Computed values

ZnCdTe₂ (zinc cadmium telluride) in P4/mmm
functional: PET-OMat-S (machine-learned potential)
E_form: -0.20 eV atom⁻¹

BaPbZrNbO₆ in F-43m
functional: AM05
remark: doubtful: it includes the strain energy of another functional's geometry
E_form: -2.60 eV atom⁻¹

KMgSb in P63mc
functional: GGA-PBEsol
E_form: -0.38 eV atom⁻¹

TlMnF3 in Pm-3m
functional: GGA-PBEsol
remark: not the ground state
E_form: -2.00 eV atom⁻¹

Tl₂CoGaF₇ (thallium cobalt gallium fluoride) in Imma
functional: PBE+U
E_form: -2.48 eV atom⁻¹

ScIn2Al3N6 in P3m1
functional: vdW-DF-C09
remark: doubtful: it includes the strain energy of another functional's geometry
E_form: -1.13 eV atom⁻¹

IrPtNi6Si8 in Pm
functional: vdW-DF-cx
remark: doubtful: it includes the strain energy of another functional's geometry
E_form: -0.56 eV atom⁻¹

K6NiBi5 in Pmmn
functional: GGA-PBE
E_form: -0.28 eV atom⁻¹

SnMo₃SeTe₇ in P3m1
functional: rev-vdW-DF2
E_form: -0.20 eV atom⁻¹

AlBN₂ in C2/m
functional: MACE-MPA-0 (machine-learned potential)
remark: doubtful: it includes the strain energy of another functional's geometry
E_form: -0.86 eV atom⁻¹

AuAg₂In₂ intermetallic in Aea2
functional: r²SCAN
remark: doubtful: it includes the strain energy of another functional's geometry
E_form: 0.01 eV atom⁻¹

CaPbZr2O6 in P4/mmm
functional: PW91
remark: doubtful: it includes the strain energy of another functional's geometry
E_form: -2.92 eV atom⁻¹

Sn₂BiTaO₆ (tin bismuth tantalum oxide) in R-3
functional: vdW-DF-cx
E_form: -1.97 eV atom⁻¹

Ag3Cu3SnSb in Pmm2
functional: GGA-PBE
remark: doubtful: it includes the strain energy of another functional's geometry
E_form: 0.13 eV atom⁻¹

WNbSe2Te2 in P3m1
functional: r²SCAN+rVV10
remark: doubtful: it includes the strain energy of another functional's geometry
E_form: -0.49 eV atom⁻¹

KLaRu₂O₆ (potassium lanthanum ruthenium oxide) in I-42m
functional: r²SCAN
E_form: -1.96 eV atom⁻¹

yttrium monoaluminate in R-3c
functional: r²SCAN
remark: doubtful: it includes the strain energy of another functional's geometry
E_form: -3.60 eV atom⁻¹
experiment: YAlO3 (perovskite, Pnma): formation enthalpy = -1813.4 kJ/mol (298 K)

Ba2Cu3O4Cl2 in I4/mmm
functional: SevenNet-0 (machine-learned potential)
E_form: -1.59 eV atom⁻¹

GeTaCSn in P3m1
functional: PET-OMat-S (machine-learned potential)
E_form: 0.33 eV atom⁻¹

arsenious oxide in Pccn
functional: PBE+D3(BJ)
remark: doubtful: it includes the strain energy of another functional's geometry
E_form: -1.12 eV atom⁻¹
experiment: As2O3 (phase not stated): formation enthalpy = -155 kcal/mol (298 K)

Bi3SbS6 in R3m
functional: PBE+D3(BJ)
E_form: -0.43 eV atom⁻¹

GaAlB₂N₄ in P1, 58% unlike-species pairs, P1 ordering
functional: GGA-PBE
remark: doubtful: it includes the strain energy of another functional's geometry
E_form: -0.72 eV atom⁻¹

Ti2CuZnSi4 in P-4m2
functional: GGA-PBEsol
E_form: -0.52 eV atom⁻¹

niobium monoarsenide in Fm-3m
functional: rSCAN
remark: doubtful: it includes the strain energy of another functional's geometry
E_form: -0.35 eV atom⁻¹